{"formula": "atomic F adsorbed on Si-terminated C54-TiSi2(111) precovered with 13.2 F per nm²", "case": "slab area 1.36 × 10⁻¹⁴ cm² per cell", "xc": "rev-vdW-DF2", "remark": "the surface itself rearranges; the layer rearranges into a lower form than its reference; the layer has a lower arrangement that the search missed; the search may have missed a lower arrangement of the layer; may include a further rebuilding of the surface; the layer is metastable", "d_min(F–Si), adsorbate F to surface Si [Å]": 1.70, "d_min(F–Ti), adsorbate F to surface Ti [Å]": 2.17}